MgMnAsO$_{6}$ (space group P$\bar{3}$1c) / r2SCAN+U (remark: metallic, and in good metals electrons carry most of the heat) / B/G 2.14 / longitudinal elastic wave velocity (v$_{l}$) 7.21 km/s / transverse wave speed c$_{T}$ 3.87 km/s / v$_{m}$ 4.32 km/s / Debye temperature θ$_{D}$ 599 K / κ$_{min}$ 1.8 W/m·K
FeCo$_{4}$Ir (space group P4/mmm) / r²SCAN (remark: metallic, and in good metals electrons carry most of the heat) / B/G 1.95 / longitudinal elastic wave velocity (v$_{l}$) 5.67 km/s / transverse wave speed c$_{T}$ 3.13 km/s / v$_{m}$ 3.49 km/s / Debye temperature θ$_{D}$ 456 K / κ$_{min}$ 1.3 W/m·K
HfZrCuIn (space group P4mm) / r²SCAN (remark: metallic, and in good metals electrons carry most of the heat) / B/G 2.71 / longitudinal elastic wave velocity (v$_{l}$) 4.21 km/s / transverse wave speed c$_{T}$ 2.09 km/s / v$_{m}$ 2.35 km/s / Debye temperature θ$_{D}$ 261 K / κ$_{min}$ 0.65 W/m·K
Mg$_{2}$ZnNiO$_{4}$ (space group P2/m) / r2SCAN+U / B/G 1.70 / longitudinal elastic wave velocity (v$_{l}$) 7.90 km/s / transverse wave speed c$_{T}$ 4.54 km/s / v$_{m}$ 5.04 km/s / Debye temperature θ$_{D}$ 712 K / κ$_{min}$ 2.1 W/m·K
Y$_{2}$Mg$_{3}$Ru$_{2}$ (space group C2/m) / r²SCAN (remark: metallic, and in good metals electrons carry most of the heat) / B/G 2.68 / longitudinal elastic wave velocity (v$_{l}$) 4.43 km/s / transverse wave speed c$_{T}$ 2.21 km/s / v$_{m}$ 2.48 km/s / Debye temperature θ$_{D}$ 264 K / κ$_{min}$ 0.63 W/m·K
NbMnFeGe (space group F-43m) / r²SCAN (remark: metallic, and in good metals electrons carry most of the heat) / B/G 1.99 / longitudinal elastic wave velocity (v$_{l}$) 5.39 km/s / transverse wave speed c$_{T}$ 2.96 km/s / v$_{m}$ 3.30 km/s / Debye temperature θ$_{D}$ 411 K / κ$_{min}$ 1.1 W/m·K
Mn$_{3}$FeO$_{8}$ (space group P6$_{3}$mc) / r2SCAN+U / B/G 1.72 / longitudinal elastic wave velocity (v$_{l}$) 7.22 km/s / transverse wave speed c$_{T}$ 4.13 km/s / v$_{m}$ 4.59 km/s / Debye temperature θ$_{D}$ 628 K / κ$_{min}$ 1.8 W/m·K
Sr$_{2}$Mg$_{15}$Zn$_{2}$ (space group R$\bar{3}$m) / r²SCAN (remark: metallic, and in good metals electrons carry most of the heat) / B/G 1.63 / longitudinal elastic wave velocity (v$_{l}$) 5.18 km/s / transverse wave speed c$_{T}$ 3.01 km/s / v$_{m}$ 3.34 km/s / Debye temperature θ$_{D}$ 341 K / κ$_{min}$ 0.73 W/m·K
orthorhombic LuFeO$_{3}$ / r2SCAN+U / B/G 2.17 / longitudinal elastic wave velocity (v$_{l}$) 6.16 km/s / transverse wave speed c$_{T}$ 3.29 km/s / v$_{m}$ 3.68 km/s / Debye temperature θ$_{D}$ 493 K / κ$_{min}$ 1.4 W/m·K
Zn$_{2}$V$_{3}$O$_{8}$ (space group P6$_{3}$mc) / r2SCAN+U / B/G 2.82 / longitudinal elastic wave velocity (v$_{l}$) 6.95 km/s / transverse wave speed c$_{T}$ 3.41 km/s / v$_{m}$ 3.83 km/s / Debye temperature θ$_{D}$ 520 K / κ$_{min}$ 1.6 W/m·K
LiO2 (space group Pbca) / r²SCAN / B/G 2.08 / longitudinal elastic wave velocity (v$_{l}$) 6.40 km/s / transverse wave speed c$_{T}$ 3.47 km/s / v$_{m}$ 3.87 km/s / Debye temperature θ$_{D}$ 546 K / κ$_{min}$ 1.7 W/m·K
ZrTi$_{2}$Pd$_{4}$As$_{4}$ (space group Pm) / r²SCAN (remark: metallic, and in good metals electrons carry most of the heat) / B/G 2.51 / longitudinal elastic wave velocity (v$_{l}$) 5.11 km/s / transverse wave speed c$_{T}$ 2.61 km/s / v$_{m}$ 2.92 km/s / Debye temperature θ$_{D}$ 337 K / κ$_{min}$ 0.86 W/m·K
Y2W2C3 (space group C2/m) / r²SCAN (remark: metallic, and in good metals electrons carry most of the heat) / B/G 1.52 / longitudinal elastic wave velocity (v$_{l}$) 5.98 km/s / transverse wave speed c$_{T}$ 3.54 km/s / v$_{m}$ 3.92 km/s / Debye temperature θ$_{D}$ 476 K / κ$_{min}$ 1.2 W/m·K
Ba2GdNbO6 (space group Fm-3m) / r²SCAN / B/G 1.87 / longitudinal elastic wave velocity (v$_{l}$) 6.10 km/s / transverse wave speed c$_{T}$ 3.41 km/s / v$_{m}$ 3.80 km/s / Debye temperature θ$_{D}$ 454 K / κ$_{min}$ 1.2 W/m·K
AgRu(PO$_{4}$)$_{2}$ (space group C2/m) / r²SCAN / B/G 1.60 / longitudinal elastic wave velocity (v$_{l}$) 4.64 km/s / transverse wave speed c$_{T}$ 2.71 km/s / v$_{m}$ 3.01 km/s / Debye temperature θ$_{D}$ 385 K / κ$_{min}$ 1.0 W/m·K
Fe2Co4GaSi (space group R-3m) / r²SCAN (remark: metallic, and in good metals electrons carry most of the heat) / B/G 1.90 / longitudinal elastic wave velocity (v$_{l}$) 6.75 km/s / transverse wave speed c$_{T}$ 3.75 km/s / v$_{m}$ 4.18 km/s / Debye temperature θ$_{D}$ 557 K / κ$_{min}$ 1.6 W/m·K